formula & case & functional & remark & result \\
\hline
bare Ru(0001) slab & reaction HfCp(NMe2)3 → Hf(C5H5)(NMe2)2* + NMe2* (HfCp(NMe2)3 = (cyclopentadienyl)tris(dimethylamido)hafnium) at a full inhibitor layer of 1-octanethiol (bound by OctSH → C8H17S* + ½ H2; 5.7 per nm²), less one molecule per cell,, 1.57 nm² periodic slab, gas held at 10 Pa & transition-state theory on r2SCAN+rVV10 & not checked against measurements; from a constrained structure, not a true saddle; the inhibitors move aside, over an unknown barrier; the reference layer relaxed to a lower form; with estimated vibrations & log10(ν / s⁻¹) of the reaction out of the adsorbed state at 250 °C 8.4; common logarithm of the forward reaction rate coefficient (per second, from the adsorbed state) at 250 °C -45.8 \\
Mo(110) surface covered by half a monolayer of oxygen on triply coordinated sites in a (2×1) pattern & reaction MoO2Cl2 → MoOCl2* + O*, surface cell area 1.12 nm² & r2SCAN+rVV10 & not checked against measurements & adsorbed-product state energy with respect to the isolated reactants -2.68 eV \\
amorphous HfO2 film surface with an areal OH density of 6.7/nm² & (dimethylamino)dimethyl(octyl)silane adsorbed, 2.39 nm² periodic slab, gas held at 10 Pa & transition-state theory on rev-vdW-DF2//r2SCAN+rVV10 & not checked against measurements; includes a rearrangement of the surface; one patch of a glass that a learned potential made & log10 θeq of the intact molecule at 250 °C, neglecting reactions -1.8 \\
bare Cu(111) & reaction Ru(EtCp)2 → C14H17Ru* + H* (by C-H scission; Ru(EtCp)2 = bis(ethylcyclopentadienyl)ruthenium) at a full inhibitor layer of butyltrihydroxysilane (bound by Si(nBu)(OH)3 → SiC4H11O3* + ½ H2; 5.4 per nm²), less one molecule per cell,, 1.48 nm² cell, gas at 10 Pa & transition-state theory on optB88-vdW//r2SCAN+rVV10 & not checked against measurements; a higher saddle may lie on the way; an unconfirmed saddle; the inhibitors move aside, over an unknown barrier; the reference layer relaxed to a lower form; with estimated vibrations & Arrhenius activation energy of the surface reaction starting from the adsorbed state at 250 °C 2.87 eV; common logarithm of the forward reaction rate coefficient (per second, from the adsorbed state) at 250 °C -13.8; log10 of the reverse rate constant in s⁻¹ at 250 °C 11.4; log10 of the reactive sticking probability at 250 °C -25.7 \\
amorphous SiO2 film surface with an areal OH density of 4.1/nm² & reaction O-[C3H9Si]* + LaCp3 → O-La(C5H5)2* + [C3H9Si]C5H5 (LaCp3 = tris(cyclopentadienyl)lanthanum) at a full inhibitor layer of (dimethylamino)trimethylsilane (bound by SiMe3(NMe2) + H* → SiC3H9* + C2H7N; 2.8 per nm²), less one molecule per cell,, surface cell area 1.45 nm² & ωB97M-V//r2SCAN+rVV10 & not checked against measurements; one patch of a glass that a learned potential made; the slab has a lower form & ΔE‡ relative to the separated reactants 1.96 eV; transition-state energy relative to the adsorbed state 3.17 eV; adsorbed-product state energy with respect to the isolated reactants 0.55 eV; overall energy change of reaction from isolated reactants to isolated products 0.56 eV \\
bare TiN(100) & reaction [C2H3O2]* + Ru(C6H6)(chd) → [C2H3O2]Ru(C6H6)* + chd (Ru(C6H6)(chd) = (benzene)(1,3-cyclohexadiene)ruthenium) at a full inhibitor layer of acetic acid (bound by AcOH → C2H3O2* + ½ H2; 5.6 per nm²), 1.78 nm² cell, gas at 10 Pa & transition-state theory on r2SCAN+rVV10 & not checked against measurements; a spectator ligand has slipped on or left its metal; with estimated vibrations & log10 A (s⁻¹) for desorption of the gaseous product at 250 °C 17.6; log10 of the desorption rate constant of the gaseous product in s⁻¹ at 250 °C 12.7 \\
bare W(110) slab & reaction [C4H9S]* + AlEt3 → Et* + [C4H9S]AlEt2 (AlEt3 = triethylaluminium) at a full inhibitor layer of butanethiol (bound by BuSH → C4H9S* + ½ H2; 6.1 per nm²), less one molecule per cell,, surface cell area 1.48 nm² & rev-vdW-DF2//r2SCAN+rVV10 & not checked against measurements; from a constrained structure, not a true saddle; the reference layer relaxed to a lower form & ΔE‡ relative to the separated reactants 0.84 eV \\
amorphous Al2O3 bearing 7.2 fluorine atoms per square nanometer & reaction F* + MoCl5 → Cl* + MoFCl4 at a full inhibitor layer of aniline (bound by aniline → aniline*; 0.9 per nm²), 1.11 nm² periodic slab, gas held at 10 Pa & transition-state theory on HSE06-D3(BJ)//r2SCAN+rVV10 & not checked against measurements; from a constrained structure, not a true saddle; one patch of a glass that a learned potential made; the products lie above the transition state; the slab has a lower form; with estimated vibrations & log10 of the net rate per site in s⁻¹ at 250 °C, ignoring competing reactions 1.8; log10 of the net rate per site in s⁻¹ at 400 °C, ignoring competing reactions 1.0; log10 of the net rate per site in s⁻¹ at 550 °C, ignoring competing reactions 0.6 \\
Ru(0001) surface covered by disordered RuO2 with 3.8 OH/nm² (Ru native-oxide model) & reaction O-H* + Hf(NMe2)4 → O-Hf(NMe2)3* + HNMe2 (Hf(NMe2)4 = tetrakis(dimethylamido)hafnium) at a full inhibitor layer of bis(dimethylamino)dimethylsilane (bound by SiMe2(NMe2)2 + H* → SiC4H12N* + C2H7N; 1.9 per nm²), 1.57 nm² periodic slab, gas held at 10 Pa & transition-state theory on optB88-vdW//r2SCAN+rVV10 & not checked against measurements; from a constrained structure, not a true saddle; its electronic state is in doubt; one patch of a glass that a learned potential made; the top may be a constrained point on the way into the layer; with estimated vibrations & Arrhenius activation energy of the surface reaction starting from the adsorbed state at 250 °C 0.94 eV; common logarithm of the forward reaction rate coefficient (per second, from the adsorbed state) at 250 °C 4.1; log10 of the reverse rate constant in s⁻¹ at 250 °C 3.6; log10 of the reactive sticking probability at 250 °C -8.3 \\
amorphous Si3N4 with 4.3 NH2 and 4.3 NH per nm² & reaction C8H18O3P* + H* → C8H18 + HO3P* at a full inhibitor layer of octylphosphonic acid (bound by OctPO3H2 + NH2* → PC8H18O3* + NH3; 4.3 per nm²), 1.16 nm² cell & HSE06-D3(BJ)//r2SCAN+rVV10 & r2SCAN+rVV10 missed its lab check on layers' densities and losses; its edge-sharing tetrahedra may be unusually reactive; one patch of a glass that a learned potential made; other bonds change too; the slab has a lower form & reaction energy excluding product desorption 2.79 eV; energy of reaction to the separated products 3.36 eV; ΔE_des (gaseous product) 0.57 eV \\
clean (001) surface of C54-TiSi2 & reaction C5H13O2Si* + H2O → C5H14O2Si + OH* at a full inhibitor layer of trimethoxy(propyl)silane (bound by Si(nPr)(OMe)3 → SiC5H13O2* + CH3O*; 1.3 per nm²), surface cell area 1.57 nm² & r2SCAN+rVV10 & the slab has a lower form & dTS(H–Si) of the bond formed in the reaction 1.80 Å; dTS(O–H) of the bond cleaved in the reaction 1.24 Å; interatomic Si–Si distance at the TS for a bond that breaks 2.76 Å; O-Ti interatomic distance at the TS geometry (shorter of two bonds broken in the reaction) 2.23 Å; oxygen–titanium distance in the transition state for the longer of the two such bonds broken in the reaction 2.25 Å; lower bound for the imaginary normal-mode frequency of the first-order saddle point 1091 cm^-1 \\